Computed values

When Pd5Ag4 (I4/mmm) is calculated with PET-OMat-S (machine-learned potential), the elastic stiffness constant C44 is 64.27 GPa, the Poisson's ratio from the Hill-averaged bulk and shear moduli is 0.352, the longitudinal sound velocity vl (polycrystalline) is 4.112 km s⁻¹, the transverse acoustic velocity vT in polycrystalline form is 1.963 km s⁻¹ and the Debye temperature from elastic constants is 259.2 K.
We ran AM05 on orthorhombic AlCuZr (Imma, #74) and found that its formation energy per atom is -0.41 eV per atom.